First-principles data

Q: What does r2SCAN meta-GGA give for an O atom (neighbours Ga at 2.10 Å (which has 5 O), In at 2.16 Å (6 O), In at 2.17 Å (6 O), In at 2.28 Å (4 O); 3.08 Å from the defect) at an O vacancy (charge +1; the missing O was bonded to 4 In; nearest metals In at 2.1 Å, In at 2.2 Å, In at 2.6 Å, In at 2.6 Å and In at 3.7 Å) in amorphous indium gallium zinc oxide with an atomic ratio of In:Ga:Zn = 3:1:1 (remark: not checked against measurements; a learned potential made the glass; it may ionize in a larger cell; this form is never the stable one in HSE06)?
A: The isotropic ¹⁷O hyperfine coupling is -59.0 MHz, the principal ¹⁷O hyperfine value (smallest in size) is -51.3 MHz, the principal ¹⁷O hyperfine value (middle in size) is -51.6 MHz and the principal ¹⁷O hyperfine value (largest in size) is -73.9 MHz.

Q: What does LAK on r2SCAN geometries give for an O atom (neighbours Ga at 1.81 Å (which has 3 O), Ga at 1.89 Å (4 O), In at 2.36 Å (6 O); 2.26 Å from the defect) at an O vacancy (charge +1; the missing O was bonded to 3 Ga; nearest metals Ga at 1.7 Å, Ga at 1.9 Å, Ga at 2.3 Å, In at 3.5 Å and Ga at 3.7 Å) in amorphous In-Ga oxide (In:Ga = 1:5) (remark: not checked against measurements; a learned potential made the glass; this form is never the stable one in HSE06)?
A: The isotropic ¹⁷O hyperfine coupling is -38.7 MHz, the principal ¹⁷O hyperfine value (smallest in size) is -22.0 MHz, the principal ¹⁷O hyperfine value (middle in size) is -22.3 MHz and the principal ¹⁷O hyperfine value (largest in size) is -71.6 MHz.

Task: estimate the LAK on r2SCAN geometries result for an O atom (neighbours Ga at 1.84 Å (which has 3 O), Ga at 1.93 Å (5 O), Zn at 2.10 Å (4 O), Zn at 2.17 Å (4 O); 2.33 Å from the defect) at an O vacancy (charge +1; the missing O was bonded to 1 Ga and 3 Zn; nearest metals Ga at 1.7 Å, Zn at 1.9 Å, Zn at 2.5 Å, Zn at 2.7 Å and Ga at 3.2 Å) in amorphous Ga-Zn mixed oxide with a molar Ga-to-Zn ratio of 1:5 (remark: not checked against measurements; a learned potential made the glass; this form is never the stable one in HSE06).
Answer: isotropic ¹⁷O hyperfine coupling -62.0 MHz, principal ¹⁷O hyperfine value (smallest in size) -49.2 MHz, principal ¹⁷O hyperfine value (middle in size) -49.2 MHz and principal ¹⁷O hyperfine value (largest in size) -87.6 MHz

Task: estimate the HSE06 on r2SCAN geometries result for an O atom (neighbours Ga at 1.86 Å (which has 4 O), In at 2.13 Å (4 O), In at 2.24 Å (6 O); 2.14 Å from the defect) at an O vacancy holding one H (charge 0; as H on metal; the missing O was bonded to 1 In, 1 Ga and 2 Zn; nearest metals Ga at 1.6 Å, Zn at 1.9 Å, In at 2.6 Å, Zn at 2.6 Å and Zn at 3.6 Å) in amorphous indium gallium zinc oxide with an atomic ratio of In:Ga:Zn = 1:3:2 (remark: not checked against measurements; a learned potential made the glass; it may ionize in a larger cell; this form is never the stable one in HSE06).
Answer: isotropic ¹⁷O hyperfine coupling -70.0 MHz, principal ¹⁷O hyperfine value (smallest in size) -52.0 MHz, principal ¹⁷O hyperfine value (middle in size) -52.0 MHz and principal ¹⁷O hyperfine value (largest in size) -107 MHz

Q: What does r2SCAN meta-GGA give for an O atom (neighbours Ga at 1.79 Å (which has 3 O), Zn at 1.94 Å (5 O), Zn at 1.97 Å (4 O); 2.89 Å from the defect) at an O vacancy (charge +1; the missing O was bonded to 3 Ga; nearest metals Ga at 1.6 Å, Ga at 1.9 Å, Ga at 2.7 Å, Zn at 3.2 Å and Zn at 3.2 Å) in amorphous Ga-Zn mixed oxide with a molar Ga-to-Zn ratio of 1:1 (remark: not checked against measurements; a learned potential made the glass; this form is never the stable one in HSE06)?
A: The isotropic ¹⁷O hyperfine coupling is -20.9 MHz, the principal ¹⁷O hyperfine value (smallest in size) is -3.3 MHz, the principal ¹⁷O hyperfine value (middle in size) is -3.6 MHz and the principal ¹⁷O hyperfine value (largest in size) is -55.9 MHz.

Task: estimate the LAK on r2SCAN geometries result for an O atom (neighbours In at 2.13 Å (which has 5 O), In at 2.16 Å (5 O), In at 2.17 Å (4 O), In at 2.23 Å (6 O); 3.47 Å from the defect) at an O vacancy (charge +1; the missing O was bonded to 1 In and 2 Zn; nearest metals Zn at 2.0 Å, In at 2.2 Å, Zn at 2.9 Å, Ga at 3.1 Å and Ga at 3.3 Å) in amorphous InGaZnO4 of low density (5.24 g/cm³) (remark: not checked against measurements; a learned potential made the glass; it may ionize in a larger cell; this form is never the stable one in HSE06).
Answer: isotropic ¹⁷O hyperfine coupling -88.0 MHz, principal ¹⁷O hyperfine value (smallest in size) -83.0 MHz, principal ¹⁷O hyperfine value (middle in size) -84.0 MHz and principal ¹⁷O hyperfine value (largest in size) -98.0 MHz

Task: estimate the r2SCAN meta-GGA result for an O atom (neighbours Zn at 1.88 Å (which has 4 O), Zn at 2.02 Å (3 O), Zn at 2.05 Å (4 O), In at 2.24 Å (5 O); 2.55 Å from the defect) at interstitial H (charge 0; as H on metal; nearest metals Zn at 1.6 Å, Zn at 2.1 Å, Zn at 2.8 Å, Zn at 3.2 Å and In at 3.3 Å) in amorphous In-Ga-Zn oxide (In:Ga:Zn = 1:1:2) (remark: a learned potential made the glass; the structure isn't a minimum in HSE06; this form is never the stable one in HSE06).
Answer: isotropic ¹⁷O hyperfine coupling -44.2 MHz, principal ¹⁷O hyperfine value (smallest in size) -20.6 MHz, principal ¹⁷O hyperfine value (middle in size) -20.9 MHz and principal ¹⁷O hyperfine value (largest in size) -91.0 MHz

Task: estimate the r2SCAN meta-GGA result for an O atom (neighbours Ga at 1.87 Å (which has 4 O), Ga at 1.92 Å (4 O), In at 2.32 Å (6 O); 1.72 Å from the defect) at an O vacancy (charge +1; the missing O was bonded to 3 Ga; nearest metals Ga at 1.8 Å, Ga at 2.0 Å, Ga at 2.5 Å, In at 3.4 Å and Ga at 3.9 Å) in amorphous In-Ga oxide (In:Ga = 1:1) (remark: not checked against measurements; a learned potential made the glass; it may ionize in a larger cell; this form is never the stable one in HSE06).
Answer: isotropic ¹⁷O hyperfine coupling -95.0 MHz, principal ¹⁷O hyperfine value (smallest in size) -87.0 MHz, principal ¹⁷O hyperfine value (middle in size) -88.0 MHz and principal ¹⁷O hyperfine value (largest in size) -112 MHz

Q: What does LAK on r2SCAN geometries give for an O atom (neighbours Zn at 2.00 Å (which has 4 O), Zn at 2.03 Å (5 O), Zn at 2.04 Å (4 O), In at 2.19 Å (5 O); 2.38 Å from the defect) with the most spin in its sphere at interstitial H (charge 0; as H on metal; nearest metals Zn at 1.7 Å, Zn at 1.8 Å, Zn at 2.5 Å, Zn at 3.1 Å and In at 3.3 Å) in amorphous In-Zn mixed oxide with a molar In-to-Zn ratio of 1:2 (remark: a learned potential made the glass; the structure isn't a minimum in HSE06; this form is never the stable one in HSE06)?
A: The isotropic ¹⁷O hyperfine coupling is -36.0 MHz, the principal ¹⁷O hyperfine value (smallest in size) is -8.0 MHz, the principal ¹⁷O hyperfine value (middle in size) is -9.0 MHz and the principal ¹⁷O hyperfine value (largest in size) is -92.0 MHz.

Task: estimate the r2SCAN meta-GGA result for an O atom (neighbours Ga at 1.99 Å (which has 4 O), In at 2.10 Å (5 O), In at 2.19 Å (6 O), In at 2.23 Å (6 O); 2.78 Å from the defect) at an O vacancy (charge +1; the missing O was bonded to 2 Ga; nearest metals Ga at 1.9 Å, Ga at 2.4 Å, Zn at 2.7 Å, Ga at 2.9 Å and Zn at 3.0 Å) in amorphous indium gallium zinc oxide with an atomic ratio of In:Ga:Zn = 1:4:1 (remark: not checked against measurements; a learned potential made the glass; this form is never the stable one in HSE06).
Answer: isotropic ¹⁷O hyperfine coupling -88.0 MHz, principal ¹⁷O hyperfine value (smallest in size) -78.0 MHz, principal ¹⁷O hyperfine value (middle in size) -78.0 MHz and principal ¹⁷O hyperfine value (largest in size) -108 MHz

Task: estimate the r2SCAN meta-GGA result for an O atom (neighbours Ga at 1.84 Å (which has 5 O), Ga at 1.87 Å (5 O), Ga at 1.90 Å (3 O); 3.86 Å from the defect) at an O vacancy holding one H (charge 0; as H on metal; the missing O was bonded to 3 Ga; nearest metals Ga at 1.8 Å, Ga at 2.0 Å, Ga at 2.2 Å, Ga at 3.2 Å and Ga at 3.3 Å) in Ga2O3 with an amorphous structure (remark: not checked against measurements; a learned potential made the glass; this form is never the stable one in HSE06).
Answer: isotropic ¹⁷O hyperfine coupling -53.3 MHz, principal ¹⁷O hyperfine value (smallest in size) -44.8 MHz, principal ¹⁷O hyperfine value (middle in size) -44.9 MHz and principal ¹⁷O hyperfine value (largest in size) -70.3 MHz

Q: What does HSE06 on r2SCAN geometries give for an O atom (neighbours Zn at 1.90 Å (which has 4 O), In at 2.12 Å (5 O), In at 2.15 Å (5 O); 2.33 Å from the defect) at interstitial H (charge 0; as H on metal; nearest metals Zn at 1.7 Å, In at 2.4 Å, Zn at 3.0 Å, In at 3.2 Å and Zn at 3.2 Å) in amorphous In-Ga-Zn oxide (In:Ga:Zn = 4:2:3) (remark: a learned potential made the glass; the structure isn't a minimum in HSE06; this form is never the stable one in HSE06)?
A: The isotropic ¹⁷O hyperfine coupling is -51.0 MHz, the principal ¹⁷O hyperfine value (smallest in size) is -25.0 MHz, the principal ¹⁷O hyperfine value (middle in size) is -25.0 MHz and the principal ¹⁷O hyperfine value (largest in size) is -103 MHz.

Q: What does LAK on r2SCAN geometries give for an O atom (neighbours Ga at 1.83 Å (which has 4 O), Zn at 1.87 Å (3 O), Zn at 1.97 Å (4 O); 2.94 Å from the defect) at an O vacancy (charge +1; the missing O was bonded to 1 Ga and 2 Zn; nearest metals Zn at 1.6 Å, Ga at 1.8 Å, Zn at 2.4 Å, Ga at 3.2 Å and Zn at 3.4 Å) in amorphous Ga-Zn oxide (Ga:Zn = 1:2) (remark: not checked against measurements; a learned potential made the glass; this form is never the stable one in HSE06)?
A: The isotropic ¹⁷O hyperfine coupling is -29.5 MHz, the principal ¹⁷O hyperfine value (smallest in size) is -15.3 MHz, the principal ¹⁷O hyperfine value (middle in size) is -15.7 MHz and the principal ¹⁷O hyperfine value (largest in size) is -57.4 MHz.

Q: What does r2SCAN meta-GGA give for an O atom (neighbours Zn at 2.08 Å (which has 4 O), In at 2.17 Å (4 O), In at 2.22 Å (5 O), In at 2.35 Å (5 O); 2.0 Å from the defect) at an O vacancy (charge +1; the missing O was bonded to 4 In; nearest metals In at 1.9 Å, In at 2.1 Å, In at 2.1 Å, In at 2.5 Å and Zn at 3.2 Å) in amorphous indium gallium zinc oxide with an atomic ratio of In:Ga:Zn = 5:1:3 (remark: not checked against measurements; a learned potential made the glass; the structure isn't a minimum in HSE06; it may ionize in a larger cell; this form is never the stable one in HSE06)?
A: The isotropic ¹⁷O hyperfine coupling is -75.0 MHz, the principal ¹⁷O hyperfine value (smallest in size) is -66.0 MHz, the principal ¹⁷O hyperfine value (middle in size) is -66.0 MHz and the principal ¹⁷O hyperfine value (largest in size) is -95.0 MHz.

Q: What does HSE06 on r2SCAN geometries give for an O atom (neighbours Ga at 2.04 Å (which has 5 O), In at 2.16 Å (4 O), In at 2.17 Å (7 O), In at 2.32 Å (6 O); 2.62 Å from the defect) at an O vacancy (charge +1; the missing O was bonded to 3 In and 1 Zn; nearest metals In at 1.9 Å, Zn at 2.2 Å, In at 2.3 Å, In at 2.4 Å and Ga at 3.3 Å) in amorphous indium gallium zinc oxide with an atomic ratio of In:Ga:Zn = 2:1:1 (remark: not checked against measurements; a learned potential made the glass; this form is never the stable one in HSE06)?
A: The isotropic ¹⁷O hyperfine coupling is -83.0 MHz, the principal ¹⁷O hyperfine value (smallest in size) is -64.0 MHz, the principal ¹⁷O hyperfine value (middle in size) is -64.0 MHz and the principal ¹⁷O hyperfine value (largest in size) is -120 MHz.

Q: What does HSE06 on r2SCAN geometries give for an O atom (neighbours Ga at 1.81 Å (which has 3 O), Ga at 1.83 Å (3 O), Zn at 2.04 Å (4 O); 2.63 Å from the defect) at an O vacancy holding one H (charge 0; as H on metal; the missing O was bonded to 1 Ga and 3 Zn; nearest metals Ga at 1.8 Å, Zn at 1.9 Å, Zn at 2.2 Å, Zn at 2.7 Å and Zn at 3.3 Å) in amorphous In-Ga-Zn oxide (In:Ga:Zn = 1:3:6) (remark: not checked against measurements; a learned potential made the glass; this form is never the stable one in HSE06)?
A: The isotropic ¹⁷O hyperfine coupling is -39.1 MHz, the principal ¹⁷O hyperfine value (smallest in size) is -27.4 MHz, the principal ¹⁷O hyperfine value (middle in size) is -28.1 MHz and the principal ¹⁷O hyperfine value (largest in size) is -61.8 MHz.

Q: What does HSE06 on r2SCAN geometries give for an O atom (neighbours Ga at 2.05 Å (which has 5 O), In at 2.14 Å (5 O), In at 2.16 Å (6 O), In at 2.25 Å (4 O); 5.12 Å from the defect) at an O vacancy holding one H (charge 0; as H on metal; the missing O was bonded to 1 In and 2 Ga; nearest metals In at 2.0 Å, Zn at 2.2 Å, In at 3.1 Å, Ga at 3.2 Å and Ga at 3.2 Å) in amorphous In-Ga-Zn oxide (In:Ga:Zn = 2:3:1) (remark: not checked against measurements; a learned potential made the glass; this form is never the stable one in HSE06)?
A: The isotropic ¹⁷O hyperfine coupling is -70.2 MHz, the principal ¹⁷O hyperfine value (smallest in size) is -57.6 MHz, the principal ¹⁷O hyperfine value (middle in size) is -57.7 MHz and the principal ¹⁷O hyperfine value (largest in size) is -95.2 MHz.

Q: What does HSE06 on r2SCAN geometries give for an O atom (neighbours Ga at 2.00 Å (which has 5 O), In at 2.15 Å (4 O), In at 2.28 Å (6 O), In at 2.41 Å (6 O); 3.18 Å from the defect) at an O vacancy (charge +1; the missing O was bonded to 2 In and 1 Ga; nearest metals In at 1.7 Å, In at 2.1 Å, Ga at 2.1 Å, Ga at 3.2 Å and Zn at 3.4 Å) in amorphous In-Ga-Zn oxide (In:Ga:Zn = 2:1:2) (remark: not checked against measurements; a learned potential made the glass; it may ionize in a larger cell; this form is never the stable one in HSE06)?
A: The isotropic ¹⁷O hyperfine coupling is -55.0 MHz, the principal ¹⁷O hyperfine value (smallest in size) is -42.8 MHz, the principal ¹⁷O hyperfine value (middle in size) is -43.0 MHz and the principal ¹⁷O hyperfine value (largest in size) is -79.3 MHz.

Q: What does HSE06 on r2SCAN geometries give for an O atom (neighbours Ga at 1.80 Å (which has 3 O), Zn at 1.94 Å (4 O), In at 2.17 Å (6 O); 2.84 Å from the defect) at an O vacancy (charge +1; the missing O was bonded to 3 Ga; nearest metals Ga at 1.8 Å, Ga at 1.8 Å, Ga at 2.4 Å, Ga at 3.3 Å and Zn at 3.4 Å) in amorphous In-Ga-Zn oxide (In:Ga:Zn = 1:2:1) (remark: not checked against measurements; a learned potential made the glass; this form is never the stable one in HSE06)?
A: The isotropic ¹⁷O hyperfine coupling is -39.6 MHz, the principal ¹⁷O hyperfine value (smallest in size) is -26.2 MHz, the principal ¹⁷O hyperfine value (middle in size) is -26.6 MHz and the principal ¹⁷O hyperfine value (largest in size) is -66.0 MHz.